According to r²SCAN+rVV10, a BiYK2Te4(001) slab (P2/m) has a surface energy σ of 0.48 J m-2.
At the r2SCAN meta-GGA level, an Al2SrO4(001) slab (C2) shows a surface energy σ of 1.31 J m-2.
At the r2SCAN meta-GGA level, a GaSr3O(010) slab (Imma) shows a surface energy σ of 0.61 J m-2.
According to r2SCAN meta-GGA, a Fe8Mn3Si5(110) slab (Pm-3m) has a surface energy σ of 2.24 J m-2.
According to r2SCAN meta-GGA, a Mg7PbCaSi7F48(01-12) slab (R3) (remark: may be polar) has a surface energy σ of 0.68 J m-2.
According to r2SCAN meta-GGA, the (001) surface of Nb2Al2GeSi (Pmma) has a surface energy σ of 1.11 J m-2.
According to r²SCAN+rVV10, a Mn2Bi3SbSeS7(001) slab (P21/m) (alt. termination) has a surface energy σ of 0.53 J m-2.
At the r2SCAN meta-GGA level, a NbCr2O6(110) slab (P42/mnm) shows a surface energy σ of 1.00 J m-2.
According to r2SCAN meta-GGA, the (100) surface of ZnSiP2 (Pca21) (remark: may be polar) has a surface energy σ of 1.16 J m-2.
At the r2SCAN meta-GGA level, a Pt2NiBa2(10-16) slab (P-3m1) shows a surface energy σ of 0.47 J m-2.
At the r2SCAN meta-GGA level, an In2NiLu(130) slab (Cmcm) (treated as non-magnetic) shows a surface energy σ of 1.12 J m-2.
According to r2SCAN meta-GGA, a GaNb3Si5(131) slab (C2) has a surface energy σ of 2.00 J m-2.
According to r2SCAN meta-GGA, the (010) surface of LaY2W2N7 (Cmc21) has a surface energy σ of 1.22 J m-2.
At the r2SCAN meta-GGA level, an ordered NaGa0.5Al0.5S2(110) slab (I-42m) shows a surface energy σ of 0.20 J m-2.
According to r²SCAN+D4, a BiGeSe2I(11-20) slab (P63mc) has a surface energy σ of 0.31 J m-2.
At the r²SCAN+rVV10 level, a NbKTe2(10-14) slab (R3m) (remark: may be polar) shows a surface energy σ of 0.56 J m-2.